Computed values

When ZrPd2Pt (Cmcm) is calculated with DFT (r2SCAN), the elastic constant (C44) is 60.9 GPa, the elastic constant (C55) is 52.9 GPa and the elastic constant (C66) is 92.1 GPa.

When Zr5YO12 (P1) is calculated with DFT (r2SCAN), the elastic constant (C44) is 94.0 GPa, the elastic constant (C55) is 65.9 GPa, the elastic constant (C66) is 61.6 GPa, the elastic constant (C14) is 1.1 GPa, the elastic constant (C15) is -2.2 GPa and the elastic constant (C16) is -16.5 GPa.

When Ni2Sr3O6 (I4/mmm) is calculated with r2SCAN+U, the elastic constant (C11) is 200 GPa, the elastic constant (C12) is 86.0 GPa, the elastic constant (C13) is 66.3 GPa, the elastic constant (C33) is 192 GPa, the elastic constant (C44) is 54.5 GPa and the elastic constant (C66) is 78.1 GPa.

When Ti2CsCl7 (P2_1/m) is calculated with r2SCAN+U+rVV10, the elastic constant (C11) is 26.0 GPa, the elastic constant (C12) is 9.1 GPa, the elastic constant (C13) is 11.0 GPa, the elastic constant (C22) is 48.2 GPa, the elastic constant (C23) is 9.2 GPa and the elastic constant (C33) is 28.3 GPa.

We ran DFT (r2SCAN) on PdCoCa2N (P4/mmm) and found that its elastic constant (C11) is 140 GPa, its elastic constant (C12) is 35.7 GPa, its elastic constant (C13) is 38.1 GPa, its elastic constant (C33) is 281 GPa, its elastic constant (C44) is 29.2 GPa and its elastic constant (C66) is 38.6 GPa.

We ran DFT (r2SCAN) on Au4MgCa2Ba (R-3m) and found that its elastic constant (C11) is 54.1 GPa, its elastic constant (C12) is 41.5 GPa, its elastic constant (C13) is 28.3 GPa, its elastic constant (C33) is 43.7 GPa, its elastic constant (C44) is 12.5 GPa and its elastic constant (C14) is 5.2 GPa.

We ran DFT (r2SCAN) on CaRh2B2 (Fddd) and found that its elastic constant (C11) is 189 GPa, its elastic constant (C12) is 129 GPa, its elastic constant (C13) is 155 GPa, its elastic constant (C22) is 278 GPa, its elastic constant (C23) is 97.3 GPa and its elastic constant (C33) is 232 GPa.

When AlLiP4O12 (Pbcn) is calculated with DFT (r2SCAN), the elastic constant (C44) is 24.3 GPa, the elastic constant (C55) is 39.7 GPa and the elastic constant (C66) is 60.5 GPa.